Computed values

DFT-HSE06 predicts that Ga4GeAs2Se (space group I-42m) has a ΔEf of -0.41 eV/atom.
r²SCAN+rVV10 gives NiAuTe (space group F-43m) a ΔEf of 0.02 eV/atom.
DFT-HSE06 predicts that Sr2NiO3 (space group Immm) (remark: doubtful: it includes the strain energy of another functional's geometry) has a ΔEf of -2.35 eV/atom.
PET-OMAD-S (machine-learned potential) predicts that ZnPt2Si2 (space group C2/m) has a ΔEf of -0.54 eV/atom.
DFT-PBEsol predicts that CaAl2La (space group Fm-3m) has a ΔEf of -0.27 eV/atom.
DFT-PBEsol gives HfCo2In (space group Fm-3m) a ΔEf of -0.31 eV/atom.
DFT-HSE06 predicts that RbFeO6Cl (space group P312) has a ΔEf of -0.32 eV/atom.
MS1 gives Rb2TiBr2Cl4 (space group I4/mmm) a ΔEf of -1.85 eV/atom.
DFT-r2SCAN gives CuIn4 (space group Pm-3m) a ΔEf of 0.13 eV/atom.
DFT-PBEsol predicts that CaPtCuGe2 (space group I-4m2) has a ΔEf of -0.59 eV/atom.
optPBE-vdW predicts that Ge2SiC (space group P3m1) has a ΔEf of 0.45 eV/atom.
rSCAN predicts that IrRhCdGa (space group F-43m) has a ΔEf of -0.28 eV/atom.
DFT-PBEsol gives CaIn2O4 (space group Cmcm) a ΔEf of -2.05 eV/atom.
r²SCAN+rVV10 predicts that Sr2NiI6 (space group C2/m) has a ΔEf of -1.61 eV/atom.
DFT-r2SCAN gives Ge2SSe2Te (space group P3m1) (remark: doubtful: it includes the strain energy of another functional's geometry) a ΔEf of -0.08 eV/atom.
r²SCAN+SOC predicts that CaLa2Zn (space group P4/mmm) has a ΔEf of -0.14 eV/atom.
PET-OMat-S (machine-learned potential) predicts that Y3Al (space group Pm-3m) has a ΔEf of -0.19 eV/atom.
mBEEF predicts that Hf3ZrN2 (space group Amm2) has a ΔEf of -1.30 eV/atom.
rVV10 predicts that ZrSn3S7Se (space group P3m1) has a ΔEf of -0.77 eV/atom.
DFT-HSE06 predicts that Pb6CdSe7 (space group I4/mmm) has a ΔEf of -0.60 eV/atom.
SevenNet-l3i5 (machine-learned potential) gives Ga3Al2N2As3 (space group R3m) a ΔEf of -0.20 eV/atom.
DFT-r2SCAN gives NaIH6 (space group R-3m) a ΔEf of 0.79 eV/atom.
DFT-r2SCAN predicts that TaIrCo4 (space group F-43m) has a ΔEf of -0.22 eV/atom.
MACE-MPA-0 (machine-learned potential) predicts that V3Mo (space group Cmcm) has a ΔEf of -0.07 eV/atom.
DFT-PBEsol predicts that LaEr2Al (space group P4/mmm) (remark: doubtful) has a ΔEf of -0.23 eV/atom.
LAK predicts that AlB4As5 (space group R3m) (remark: doubtful: it includes the strain energy of another functional's geometry) has a ΔEf of -0.03 eV/atom.
MACE-MPA-0 (machine-learned potential) gives Ca3Ag2Ga (space group P4/mmm) a ΔEf of -0.37 eV/atom.
DFT-PBEsol predicts that Pd3Ag3Sn2 (space group P-6m2) has a ΔEf of -0.27 eV/atom.
DFT (LDA) predicts that YScAg2Ge2 (space group P3m1) has a ΔEf of -0.66 eV/atom.
DFT-PBEsol predicts that SnSiO4 (space group P63) has a ΔEf of -2.06 eV/atom.
DFT-PBEsol predicts that Mo6RuAlC4 (space group P-6m2) has a ΔEf of -0.04 eV/atom.
DFT-r2SCAN gives Cd4HgO5 (space group I4/m) a ΔEf of -1.05 eV/atom.